First-principles data

Calculations on interstitial H (charge -1; 0.1 Å into the amorphous GeO2 from the interface; nearest its centre are H at 0.0 Å, Ge at 1.5 Å and O at 2.2 Å) in a stack of GeO$_2$/Ge(001) interface with PBEsol on HSE06 geometries (remark: atoms' shifts narrowly missed their lab check; one small model of the interface; includes a wider rearrangement of the stack; atoms move off their sites) yield an initial-state O 1s binding-energy shift caused by the defect (one atom 3.2 Å from the defect's centre) of -0.13 eV, an initial-state Ge 2p binding-energy shift caused by the defect (one atom 3.3 Å from the defect's centre, the lower in value of 2 sorts there) of -0.54 eV, an initial-state Ge 2p binding-energy shift caused by the defect (one atom 3.3 Å from the defect's centre, the higher in value of 2 sorts there) of -0.14 eV, an initial-state O 1s binding-energy shift caused by the defect (one atom 3.8 Å from the defect's centre, the lower in value of 2 sorts there) of -0.79 eV, an initial-state O 1s binding-energy shift caused by the defect (mean over 2 atoms 3.8 Å from the defect's centre, the higher in value of 2 sorts there) of -0.56 eV and an initial-state Ge 2p binding-energy shift caused by the defect (one atom 3.8 Å from the defect's centre) of -0.43 eV.

With r2SCAN with semicore states, we obtain for an O atom (bonded to 4 Zn at 1.97 to 2.08 Å) in amorphous In-Zn mixed oxide with a molar In-to-Zn ratio of 1:3 (defect-free, melt-quenched sample 6) (remark: such values missed their lab check; a learned potential made the glass) a quadrupole coupling C_Q of ¹⁷O of -2.42 MHz.

Calculations on CH$_2$C on η2-CuAl(001), Al/Cu termination, axes chosen so that b < c < a with RPBE//rev-vdW-DF2 (remark: the same calculation in rev-vdW-DF2 missed its lab check) yield a formation energy (against CH4(g) and H2(g)) of 3.27 eV.

With r2SCAN+rVV10//rev-vdW-DF2, we obtain for solid La(C2H12B2N)3(thf) (C2H12B2N has SMILES [BH3-][N+]([BH3-])(C)C) (molecular crystal, space group Pca21, 8 formula units per primitive cell, hypothetical packing copied from the Nd analogue, an ordered model of a disordered crystal) (remark: the same calculation in rev-vdW-DF2 missed its lab check on differences between like compounds) a static sublimation energy (no vibrations) of 135.5 kJ/mol and a sublimation enthalpy at 298 K (estimated as the static energy minus 2RT) of 130.5 kJ/mol.

With r2SCAN with half a core hole, we obtain for an O atom (neighbours Ga at 1.86 Å (which has 4 O), In at 2.11 Å (5 O), In at 2.20 Å (6 O)) in a-In–Ga–Zn–O with cation ratio In:Ga:Zn = 3:2:1 (defect-free, melt-quenched sample 5, broadened by 1 eV, energy scale aligned to the experimental peak of ZnO) (remark: not checked against measurements; a learned potential made the glass) a peak cross-section of the O K-edge absorption (1st of 4 peaks) of 1.07 Mb, a peak cross-section of the O K-edge absorption (2nd of 4 peaks) of 1.11 Mb, a peak cross-section of the O K-edge absorption (3rd of 4 peaks) of 0.53 Mb and a peak cross-section of the O K-edge absorption (4th of 4 peaks) of 0.43 Mb.

With ωB97M-V//ωB97X-D3(BJ), we obtain for the gas-phase dissociative ionization e⁻ + V(NMe2)2 → V(NMe2) + NMe2⁺ (rearranged) + 2 e⁻ (remark: not checked against measurements) a thermochemical threshold energy at 0 K of 8.92 eV.

Calculations on a Zn atom (bonded to 3 O; to 4 O without the defect; 1.73 Å from the defect) at an O vacancy (charge 0; the missing O was bonded to 2 In and 2 Zn; nearest metals Zn at 1.6 Å, Zn at 1.7 Å, In at 2.0 Å, In at 2.3 Å and Ga at 3.3 Å) in a-In–Ga–Zn–O with cation ratio In:Ga:Zn = 5:1:3 with DFT-r2SCAN (remark: not checked against measurements; a learned potential made the glass; the structure isn't a minimum in HSE06; with the core hole its sign may differ) yield an initial-state Zn 1s binding-energy shift (relative to its element's mean in the defect-free film) of 0.99 eV and an initial-state Zn 1s binding-energy shift (relative to the same atom without the defect) of 0.78 eV.

With LDA on rescaled PBEsol geometries, we obtain for the W impurity on the (111) surface of cubic Rh (space group Fm-3m) (W substituting for a mid-terrace surface Rh atom on unreconstructed vicinal (332), close-packed B-type steps (triangular microfacet), terrace width 12.3 Å, one W per 8.0 Å of step) a magnetic moment of W of 0.0 μB.

With r2SCAN+rVV10, we obtain for a surface P atom (bonded to 3 In, and to W of the adsorbate; 0.3 Å below the adsorbate-free surface's top heavy atom) beside the adsorbed product of the step WF6 → WF5* + F* on clean InP(110) surface (coverage 0.68 × 10¹⁴ cm⁻²) (remark: the product may have lower forms) a shortest bond length P-In of 2.60 Å, a longest bond length P-In of 2.74 Å and a bond length P-W (to the adsorbate) of 2.39 Å.

With HSE06 at r2SCAN's lattice, we obtain for N on O's site next to Si on In's site in bixbyite In2O3 (space group Ia-3) (charge +4, C1 symmetry, local vibrational mode: the highest of 6 found about its light atoms, shared by the defect's Si and N) (remark: its lab check passed, but had no case like this; the defect has a further local mode, which wasn't calculated) a harmonic wavenumber of 1054 cm-1.

With DFT-HSE06, we obtain for H_i near the a-La$_2$O$_3$/a-SiO$_2$ interface (d = 1.6 Å from interface 2 into a-La$_2$O$_3$, first shell: 1 La / 1 O (charge +1), 3 La (charge -1)) (remark: one site in one model; this method missed its lab check) a transition level above valence band of amorphous La2O3 (+1/-1) of 3.22 eV, a transition level below conduction band of amorphous La2O3 (+1/-1) of 1.50 eV, a transition level above valence band of amorphous SiO2 (+1/-1) of 5.36 eV and a transition level below conduction band of amorphous SiO2 (+1/-1) of 2.11 eV.

With rev-vdW-DF2, we obtain for Ru(acac)3 adsorbed on Ru(0001) precovered with 3.1 C2H5 per nm² (1.59 nm² cell, acac: acetylacetonate) a shortest bond from adsorbate H to surface Ru of 1.97 Å, a shortest bond from adsorbate O to surface Ru of 2.09 Å, a shortest bond from adsorbate C to surface Ru of 2.19 Å, a longest C-C bond length within the adsorbate of 1.52 Å, a longest Ru-O bond length within the adsorbate of 2.09 Å and a longest C-O bond length within the adsorbate of 1.42 Å.

With DFT-PBEsol, we obtain for beryllium and zirconium co-doped AlN, rocksalt phase, at 8.33% and 8.33% of the cation sites, respectively (fully relaxed Al$_{40}$Be$_4$Zr$_4$N$_{48}$ supercell, one special quasi-random structure) (remark: the same calculation in r2SCAN+rVV10 missed its lab check) an energy relative to the wurtzite phase of 184.5 meV per formula unit.

With rev-vdW-DF2, we obtain for a bilayer of GaSe-type GaInSe2 (Se-Ga-In-Se from the bottom) on SnSe2 sliding from AbC AccA to AbC BaaB stacking (stacking listed bottom to top, anions in uppercase, layers strained to a common in-plane lattice constant) (remark: not checked against measurements; sensitive to the choice of valence shells) an interlayer binding energy (in AbC AccA stacking) of 16.59 meV/Å², a sliding barrier (out of AbC AccA stacking) of 19.53 meV per unit cell, a sliding barrier per area (out of AbC AccA stacking) of 1.505 meV/Å², a sliding barrier (out of AbC BaaB stacking) of 15.39 meV per unit cell and a peak interlayer shear stress (out of AbC AccA stacking) of 309 MPa.

With LDA on PBEsol geometries, we obtain for antisite mixing between the sublattices of cubic RuAl intermetallic (space group Pm-3m) (LRO parameter η = 0.75 (η = 1 perfectly ordered, η = 0 random), spins initialized parallel) a density of states at the Fermi level of 0.56 states/(eV atom) and an energy above the perfect crystal of 0.132 eV/atom.

Calculations on a Ga atom (bonded to 4 O; 3.56 Å from the defect) at interstitial H (charge -1; as H on metal; nearest metals Zn at 1.7 Å, Zn at 2.0 Å, In at 2.4 Å, In at 2.8 Å and Ga at 3.6 Å) in a-In–Ga–Zn–O with cation ratio In:Ga:Zn = 2:3:1 with LAK on r2SCAN geometries (remark: such values missed their lab check; a learned potential made the glass; usually not the lowest form at this charge; includes a lasting rearrangement of the glass) yield a quadrupole coupling C_Q of ⁷¹Ga of -17.5 MHz.